| Compound | Space group | Case | Functional | one third of the trace of the isotropic elastic dipole tensor, Tr(P)/3, in the +1 charge state with the Fermi energy at the valence-band edge (positive if the defect expands the lattice) [eV] |
|---|---|---|---|---|
| zinc-blende GaAs | No. 216 | Hf substitutional on Ga, in its lowest form at each charge | HSE06 | 6.1 |
| diamond-cubic Ge | Fd-3m | Bi on Ge's site, in its lowest form at each charge | HSE06 | 7.7 |